HCl-mediated Sc–O bond scission in the Sc$_2$O$_3$ model cluster ScCl$_2$(H$_2$O)-OSc(OH)$_2$(H$_2$O) in water, 3 further explicit waters, etchant at 1 mol/L, its parts already together, a path on which the metal first binds the new group; r2SCAN-D4/SMD//B3LYP-D4 (remark: this method missed its lab check; the metal has fewer neighbors than in many solids, so may react far more easily than its film; the metal may hold too few waters; ωB97M-V's barriers on metals are below measured ones; forms with a further bridge, which can be much lower, were left out); Gibbs energy barrier at 25 °C (largest rise from the reactants or any minimum reached first): 52.1 kJ/mol; log10 of the Eyring rate per bond in s⁻¹ (25 °C, 1 mol/L of preassociated etchant): 3.7
splitting of the Si–N linkage of Si(OH)F$_2$-NHSiH$_3$ (a molecular model of silicon nitride) by a pair of HF molecules in aqueous media, 3 further explicit waters, etchant at 1 mol/L, its parts already together, associative path; ωB97M-V/C-PCM//B3LYP-D4 (remark: this method missed its lab check; ωB97M-V's Si-N barriers are far below those from measured etch rates); Gibbs energy barrier at 25 °C (largest rise from the reactants or any minimum reached first): 49.9 kJ/mol; log10 of the Eyring rate per bond in s⁻¹ (25 °C, 1 mol/L of preassociated etchant): 4.1
the aqueous cleavage of the Ge-Ge bond of GeH(GeH3)2-GeH3 (a cluster model of germanium) by water (helped by H3PO4), 3 further explicit waters, etchant at 1 mol/L, an alternative to the lowest path found, dissociative path; r2SCAN-D4/SMD//B3LYP-D4 (remark: this method missed its lab check; rough, as a constrained structure stands in for a saddle; ωB97M-V's barriers for Ge and SiGe are far above those from measured etch rates); Gibbs energy barrier at 25 °C (largest rise from the reactants or any minimum reached first): 174.2 kJ/mol
aqueous-phase Si–O bond cleavage of Si(NH$_2$)$_2$(OH)–OSiH$_3$ (silicon oxynitride cluster) by HF$_2$⁻ in the presence of NH$_4$⁺, 3 further explicit waters, etchant at 1 mol/L, its parts already together, associative path; r2SCAN-D4/SMD//B3LYP-D4 (remark: this method missed its lab check; probably overstates the barrier, as another protonated group would leave first); Gibbs energy barrier at 25 °C (largest rise from the reactants or any minimum reached first): 77.7 kJ/mol; log10 of the Eyring rate per bond in s⁻¹ (25 °C, 1 mol/L of preassociated etchant): -0.8
the aqueous oxidation of the In-Sb bond of In(OH)2(H2O)-SbH2 (a cluster model of InSb) by Br2, 3 further explicit waters, etchant at 1 mol/L, multistep oxidation; ωB97M-V/SMD//B3LYP-D4 (remark: this method missed its lab check; the metal has fewer neighbors than in many solids, so may react far more easily than its film; the metal may hold too few waters; ωB97M-V's barriers on metals are below measured ones); Gibbs energy barrier at 25 °C (largest rise from the reactants or any minimum reached first): 28.5 kJ/mol; log10 of the Eyring rate per bond in s⁻¹ (25 °C, 1 mol/L of etchant): 7.8
In-O bond cleavage of the In(OH)$_2$(H$_2$O)-OSn(OH)$_3$ cluster for an oxide of In, Ga, Zn or Sn such as IGZO or ITO, by HF$_2$⁻ anion in aqueous solution, 3 further explicit waters, etchant at 1 mol/L, an alternative to the lowest path found, a path on which the metal first binds the new group; ωB97M-V/C-PCM//B3LYP-D4 (remark: this method missed its lab check; the metal has fewer neighbors than in many solids, so may react far more easily than its film; the metal may hold too few waters; ωB97M-V's barriers on metals are below measured ones; forms with a further bridge, which can be much lower, were left out); Gibbs energy barrier at 25 °C (largest rise from the reactants or any minimum reached first): 63.6 kJ/mol
acid-hydrolytic Si-H bond rupture in the SiH$_2$(GeH$_3$)-H cluster of SiGe with H$_3$O⁺ in water, 3 further explicit waters, etchant at 1 mol/L, direct path with no adduct; ωB97M-V/C-PCM//B3LYP-D4 (remark: this method missed its lab check; probably too high, as the hydronium must stay beside the bond); Gibbs energy barrier at 25 °C (largest rise from the reactants or any minimum reached first): 131.3 kJ/mol; log10 of the Eyring rate per bond in s⁻¹ (25 °C, 1 mol/L of etchant): -10.2
aqueous-phase oxidation of SiH(SiH$_3$)F-SiH$_3$ (a model cluster for silicon) by ClO⁻ at the Si-Si bond, 3 further explicit waters, etchant at 1 mol/L, multistep oxidation; ωB97M-V/C-PCM//B3LYP-D4 (remark: this method missed its lab check; only the oxidant's O transfer was searched, and its Cl transfer may be much faster); Gibbs energy barrier at 25 °C (largest rise from the reactants or any minimum reached first): 37.7 kJ/mol; log10 of the Eyring rate per bond in s⁻¹ (25 °C, 1 mol/L of etchant): 6.2
Ge–F bond-breaking reaction of Ge(OH)$_3$-F with HF in water, 3 further explicit waters, etchant at 1 mol/L, an alternative to the lowest path found, associative path; LC-ωPBE-D3(BJ)/SMD//B3LYP-D4 (remark: this method missed its lab check); Gibbs energy barrier at 25 °C (largest rise from the reactants or any minimum reached first): 42.8 kJ/mol
the aqueous oxidation of the Si-H bond of SiH2(GeH3)-H (a cluster model of SiGe) by H2O2 with HF, 3 further explicit waters, etchant at 1 mol/L, its parts already together, an alternative to the lowest path found, one-step oxidation; ωB97M-V/SMD//B3LYP-D4 (remark: this method missed its lab check; probably too high, as this functional overestimates saddles with a long O-O bond); Gibbs energy barrier at 25 °C (largest rise from the reactants or any minimum reached first): 165.0 kJ/mol
hydrolysis of the Si-Si bond in Si(SiH$_3$)(OH)$_2$-SiH$_3$ (a cluster model of silicon) in aqueous solution, 2 further explicit waters, in pure water, direct path with no adduct; ωB97M-V/SMD//B3LYP-D4 (remark: this method missed its lab check; a lower path may exist); Gibbs energy barrier at 25 °C (largest rise from the reactants or any minimum reached first): 96.1 kJ/mol; log10 of the Eyring rate per bond in s⁻¹ (25 °C, in pure water): -4.0
reaction of H₃PO₄ with AlCl₂(H₂O)–AsH₂ (model compound for AlAs) that cleaves the Al–As linkage in aqueous solution, explicit solvation by 3 extra H2O, etchant conc. 1 M, alternate mechanism to the lowest found, via initial addition of the new ligand to the metal; LC-ωPBE-D3(BJ)/SMD//B3LYP-D4 (remark: this method missed its lab check; the metal has fewer neighbors than in many solids, so may react far more easily than its film; the metal may hold too few waters; ωB97M-V's barriers on metals are below measured ones); Gibbs energy barrier at 25 °C (largest rise from the reactants or any minimum reached first): 53.4 kJ/mol
aqueous cleavage of the Ge-Ge bond of Ge(OH)-Ge at a corner of a ten-atom cage cut from germanium and capped with H, as on a (111) face (a cluster model of germanium) by water, 3 further explicit waters, in pure water, associative path; ωB97M-V/SMD//B3LYP-D4 (remark: this method missed its lab check; ωB97M-V's barriers for Ge and SiGe are far above those from measured etch rates); Gibbs energy barrier at 25 °C (largest rise from the reactants or any minimum reached first): 139.5 kJ/mol; log10 of the Eyring rate per bond in s⁻¹ (25 °C, in pure water): -11.6
Si–N bond cleavage by aqueous H$_2$F$_3$⁻ in the silicon nitride cluster model Si(NHSiH$_3$)$_2$(NH$_2$)-NHSiH$_3$, 3 further explicit waters, etchant at 1 mol/L, associative path; ωB97M-V/C-PCM//B3LYP-D4 (remark: this method missed its lab check; probably overstates the barrier, as another protonated group would leave first; ωB97M-V's Si-N barriers are far below those from measured etch rates); Gibbs energy barrier at 25 °C (largest rise from the reactants or any minimum reached first): 42.9 kJ/mol; log10 of the Eyring rate per bond in s⁻¹ (25 °C, 1 mol/L of etchant): 5.3
Si-H bond oxidation of Si(OH)$_3$-H by H$_2$O$_2$/HF in water, 3 further explicit waters, etchant at 1 mol/L, its parts already together, multistep oxidation; PBE0-D3(BJ)/SMD//B3LYP-D4 (remark: this method missed its lab check); Gibbs energy barrier at 25 °C (largest rise from the reactants or any minimum reached first): 96.2 kJ/mol; log10 of the Eyring rate per bond in s⁻¹ (25 °C, 1 mol/L of preassociated etchant): -4.1
the aqueous cleavage of the Si-O bond of Si(OH)3-OB(OH)3⁻ (a cluster model of borosilicate glass) by H3PO4 with H3O⁺, 3 further explicit waters, etchant at 1 mol/L, its parts already together, associative path; PBE0-D3(BJ)/SMD//B3LYP-D4 (remark: this method missed its lab check); Gibbs energy barrier at 25 °C (largest rise from the reactants or any minimum reached first): 61.7 kJ/mol; log10 of the Eyring rate per bond in s⁻¹ (25 °C, 1 mol/L of preassociated etchant): 2.0
GeH$_2$(SiH$_3$)–SiH$_3$ + H2O (aqueous Ge–Si cleavage, SiGe cluster model), no further explicit waters, etchant at 1 mol/L, direct path with no adduct; r2SCAN-D4/SMD//B3LYP-D4 (remark: this method missed its lab check; ωB97M-V's barriers for Ge and SiGe are far above those from measured etch rates); Gibbs energy barrier at 25 °C (largest rise from the reactants or any minimum reached first): 210.3 kJ/mol; log10 of the Eyring rate per bond in s⁻¹ (25 °C, in pure water): -24.1
In-O bond cleavage of the In(OH)$_2$(H$_2$O)-OZn(OH)(H$_2$O)$_2$ cluster for an oxide of In, Ga, Zn or Sn such as IGZO or ITO, by HF$_2$⁻ anion in aqueous solution, 3 further explicit waters, etchant at 1 mol/L, an alternative to the lowest path found, a path on which the metal first binds the new group; PBE0-D3(BJ)/SMD//B3LYP-D4 (remark: this method missed its lab check; the metal has fewer neighbors than in many solids, so may react far more easily than its film; the metal may hold too few waters; ωB97M-V's barriers on metals are below measured ones; forms with a further bridge, which can be much lower, were left out); Gibbs energy barrier at 25 °C (largest rise from the reactants or any minimum reached first): 25.0 kJ/mol
HF-mediated Si–N bond cleavage in the SiF$_3$-NHSiH$_3$ cluster model of SiN_x in water, no further explicit waters, etchant at 1 mol/L, associative path; ωB97M-V/C-PCM//B3LYP-D4 (remark: this method missed its lab check; ωB97M-V's Si-N barriers are far below those from measured etch rates); Gibbs energy barrier at 25 °C (largest rise from the reactants or any minimum reached first): 85.9 kJ/mol; log10 of the Eyring rate per bond in s⁻¹ (25 °C, 1 mol/L of etchant): -2.2
wet-chemical Ge-Si bond oxidation in SiGe (GeH(SiH$_3$)$_2$-SiH$_3$ cluster) by aqueous H$_2$O$_2$ containing NH$_3$, 3 further explicit waters, etchant at 1 mol/L, its parts already together, multistep oxidation; ωB97M-V/C-PCM//B3LYP-D4 (remark: this method missed its lab check; ωB97M-V's barriers for Ge and SiGe are far above those from measured etch rates); Gibbs energy barrier at 25 °C (largest rise from the reactants or any minimum reached first): 83.0 kJ/mol; log10 of the Eyring rate per bond in s⁻¹ (25 °C, 1 mol/L of preassociated etchant): -1.8
the aqueous oxidation of the Si-Si bond of SiH(NH2)2-SiH3 (a cluster model of silicon-rich nitride) by H2O2, 3 further explicit waters, etchant at 1 mol/L, an alternative to the lowest path found, multistep oxidation; PBE0-D3(BJ)/SMD//B3LYP-D4 (remark: this method missed its lab check); Gibbs energy barrier at 25 °C (largest rise from the reactants or any minimum reached first): 59.0 kJ/mol
aqueous HF/H$_3$O⁺ cleavage of the Si-H bond in SiH$_3$-H, 3 further explicit waters, etchant at 1 mol/L, its parts already together, direct path with no adduct; DLPNO-CCSD(T)/CBS//B3LYP-D4 plus ωB97M-V/SMD solvation (remark: this method missed its lab check); Gibbs energy barrier at 25 °C (largest rise from the reactants or any minimum reached first): 104.5 kJ/mol; log10 of the Eyring rate per bond in s⁻¹ (25 °C, 1 mol/L of preassociated etchant): -5.5
aqueous cleavage of the Si-C bond of Si(OH)2-CH2 in the ring Si(OH)2CH2(SiH2CH2) (a cluster model of SiC or SiCO) by water, 3 further explicit waters, in pure water, an alternative to the lowest path found, associative path; ωB97M-V/C-PCM//B3LYP-D4 (remark: this method missed its lab check); Gibbs energy barrier at 25 °C (largest rise from the reactants or any minimum reached first): 132.6 kJ/mol